Calculated properties

We ran r2SCAN+rVV10 on Mo(CO)6 adsorbed on a full inhibitor layer of ethanol (bound by EtOH → C2H5O* + ½ H2; 6.7 per nm²) on clean TiN(100) (1.78 nm² supercell) (remark: its electronic state is in doubt) and found that its smallest separation between an C atom of the molecule and an H atom of an inhibitor is 2.79 angstrom, its vertical distance of the precursor's Mo above the undisturbed layer's highest heavy atom is 4.1 angstrom and its net Bader charge on the adsorbed molecule is -0.01 e.